DFT results

At the DFT (PBEsol) level, the (010) surface of Ba4TeI4 (C2/m) (9.7 Å film) shows an E_vac − EF of 2.30 eV.

According to TM, the (101̄0) face of trigonal CaAu₂AgAl₂ intermetallic (P3̄m1, no. 164) (d_slab = 7.7 Å) has an E_vac − EF of 4.18 eV.

According to r2SCAN meta-GGA, the (112̄0) face of rhombohedral zirconium aluminum carbide Zr₂AlC (R3̄m, no. 166) (d_slab = 9.9 Å) has an E_vac − EF of 3.01 eV.

At the MS-B86bl level, the (100) face of tetragonal palladium platinum germanide PdPtGe (P4/nmm, no. 129) (d_slab = 9.6 Å) shows an E_vac − EF of 4.74 eV.

At the AM05 level, the (112̄0) face of MAX-phase Ti₂GaC (d_slab = 6.1 Å) shows an E_vac − EF of 2.72 eV.

According to r2SCAN meta-GGA, the (100) surface of La4In2O (I4/mmm) (12.2 Å film) has an E_vac − EF of 2.69 eV.

According to N12, the (001) face of monoclinic titanium niobium carbide Ti₃Nb₂C₄ (C2/m, no. 12) (d_slab = 19.6 Å) has an E_vac − EF of 3.08 eV.

According to r2SCAN meta-GGA, the (101̄0) face of hexagonal Co₃PtNi₃ intermetallic (P6₃/m, no. 176) (d_slab = 11.5 Å) has an E_vac − EF of 4.52 eV.

At the DFT (PBEsol) level, the (001) face of rock-salt YSb (d_slab = 12.2 Å) shows an E_vac − EF of 4.18 eV.

At the DFT (PBEsol) level, the (001) face of monoclinic vanadium aluminum oxide VAlO₃ (P2₁/m, no. 11) (d_slab = 14.0 Å) (remark: not the ground state) shows an E_vac − EF of 5.64 eV.

At the MS-B86bl level, the (101̄0) face of hexagonal ZrRuAl intermetallic (P6̄2m, no. 189) (d_slab = 8.4 Å) shows an E_vac − EF of 3.67 eV.

According to HSE06 hybrid DFT, the (112̄0) face of rhombohedral Ti₃WRu₄ intermetallic (R3̄m, no. 166) (d_slab = 6.5 Å) has an E_vac − EF of 4.73 eV.

At the r2SCAN meta-GGA level, the (101̄1) face of rhombohedral Ti₃In₂ intermetallic (R3̄m, no. 166) (d_slab = 7.8 Å) (remark: doubtful) shows an E_vac − EF of 4.19 eV.

At the r2SCAN meta-GGA level, the (111) surface of Ba2IrO6 (Fm-3m) (14.0 Å film) shows an E_vac − EF of 4.76 eV.

At the HSE06 hybrid DFT level, the (101̄0) face of hexagonal indium aluminum carbide InAl₂C (P6₃/mmc, no. 194) (d_slab = 13.5 Å) shows an E_vac − EF of 3.54 eV.

According to HISS, the (100) face of tetragonal ScHfSn intermetallic (P4/nmm, no. 129) (d_slab = 6.3 Å) has an E_vac − EF of 3.72 eV.

According to DFT (PBEsol), the (101̄1) face of rhombohedral PdAu₂Zn₂ intermetallic (R3̄m, no. 166) (d_slab = 10.8 Å) has an E_vac − EF of 4.27 eV.

At the r²SCAN+D3(BJ)-ATM level, the (110) surface of La2InGa (Fm-3m) (10.8 Å film) shows an E_vac − EF of 2.79 eV.

At the optB88-vdW level, a (110)-cut slab of Ru₄RhAl₅ intermetallic (film thickness ~9 Å, {310}-oriented with respect to the parent cubic axes) shows an E_vac − EF of 4.51 eV.

According to r2SCAN meta-GGA, the (100) face of tetragonal RhPd₂Cu₅ intermetallic (I4/mmm, no. 139) (d_slab = 9.5 Å) has an E_vac − EF of 4.91 eV.

At the r2SCAN meta-GGA level, the (110) face of tetragonal MoRu₂Ni₂ intermetallic (I4mm, no. 107) (d_slab = 5.5 Å) shows an E_vac − EF of 4.72 eV.

According to HISS, the (100) face of tetragonal scandium aluminum germanide ScAlGe (P4/nmm, no. 129) (d_slab = 3.9 Å) has an E_vac − EF of 4.07 eV.

At the DFT (PBEsol) level, the (101) surface of TiRu5Si4 (P4/mmm) (11.5 Å film) shows an E_vac − EF of 4.40 eV.

At the DFT (PBEsol) level, a neutral missing Hf atom (VHf) (next to 3 Se and 3 Te) in a sheet of HfSeTe (27-site supercell) (remark: doubtful) shows an E_vac − EF of 5.28 eV.

According to optB88-vdW, the (100) face of tetragonal ScAuAg intermetallic (P4/nmm, no. 129) (d_slab = 5.3 Å) has an E_vac − EF of 4.09 eV.

At the DFT (PBEsol) level, the (10-10) surface of V6Au (R-3) (16.1 Å film) shows an E_vac − EF of 4.36 eV.

At the DFT-LDA level, a (101)-cut slab of Nb₂Co intermetallic (~10 Å thick, outermost Co replaced by Ni) shows an E_vac − EF of 4.35 eV.

According to r2SCAN meta-GGA, a (110)-cut slab of OsAl intermetallic (~11 Å thick, outermost Os replaced by Ir) has an E_vac − EF of 4.99 eV.

According to MGGAC, a Ta-on-Mo substitution (TaMo) in a sheet of molybdenum telluride MoTe₂ (sublattice concentration 1/12) has an E_vac − EF of 5.43 eV.

At the mBEEF level, the (010) face of orthorhombic TiMoAl₂ intermetallic (Imm2, no. 44) (d_slab = 6.3 Å) shows an E_vac − EF of 4.42 eV.

At the DFT (PBEsol) level, the (110) face of tetragonal Mg₄ZnIn₅ intermetallic (P4/mmm, no. 123) (d_slab = 6.7 Å) shows an E_vac − EF of 3.94 eV.

According to r2SCAN meta-GGA, the (010) face of monoclinic titanium tantalum nitride Ti₅TaN₆ (C2/m, no. 12) (d_slab = 9.0 Å) has an E_vac − EF of 2.89 eV.